Calculated properties

hexagonal tungsten hafnium oxide (WHf3O8) (P-6m2) by r2SCAN+rVV10 => ΔHf -2.7 eV atom⁻¹
NaTlTe2 (P-6m2) by HSE06 (remark: doubtful: it includes the strain energy of another functional's geometry) => ΔHf -0.5 eV atom⁻¹
orthorhombic Zr4Ta4SiGe3 (Amm2) by LDA (remark: doubtful: it includes the strain energy of another functional's geometry) => ΔHf -0.7 eV atom⁻¹
W3Mo3SnGe (R3) by LDA+SOC (remark: doubtful: it includes the strain energy of another functional's geometry) => ΔHf 0.1 eV atom⁻¹
CdZn4SeTe4 (R3m) by PET-MAD-S 1.6 (machine-learned potential) => ΔHf -0.6 eV atom⁻¹
tetragonal barium yttrium silver oxide (Ba2YAgO4) (P4/mmm) by WC => ΔHf -2.4 eV atom⁻¹
NbRu5Al4 (P4/mmm) by BEEF-vdW => ΔHf -0.6 eV atom⁻¹
tetragonal Rb2ZrClI5 (I4mm) by r2SCAN => ΔHf -1.7 eV atom⁻¹
tetragonal magnesium mercury oxide (Mg4HgO5) (I4/m) by WC (remark: doubtful: it includes the strain energy of another functional's geometry) => ΔHf -2.3 eV atom⁻¹
trigonal Ca3Zn5S7Se (P3m1) by r2SCAN => ΔHf -1.3 eV atom⁻¹
orthorhombic Mn-Pb compound Mn5Pb (Cmmm) by optB86b-vdW (remark: doubtful: it includes the strain energy of another functional's geometry) => ΔHf 0.3 eV atom⁻¹
cubic cobalt gallium germanide (Co2GaGe) (Fm-3m) by PBEsol => ΔHf -0.2 eV atom⁻¹
monoclinic hafnium tin oxide (Hf3SnO8) (P2) by PBEsol => ΔHf -3.1 eV atom⁻¹
rhombohedral calcium platinum selenide (Ca2PtSe) (R-3m) by r2SCAN => ΔHf -1.5 eV atom⁻¹
tetragonal Cs2TeCl2Br4 (I4/mmm) by HSE06 => ΔHf -1.3 eV atom⁻¹
hexagonal Y-Ir-Zn-Al compound Y3IrZn2Al3 (P-62m) by PET-OMat-S (machine-learned potential) => ΔHf -0.6 eV atom⁻¹